- reaction MoH2(EtCp)2* → MoH2(cyclo[C(CH2CH2)CHCHCHCH])(EtCp)* + H* on Mo(110): r2SCAN+rVV10//rev-vdW-DF2 (remark: this method puts whole depositions too far uphill) reaction energy (each species adsorbed separately) -0.55 eV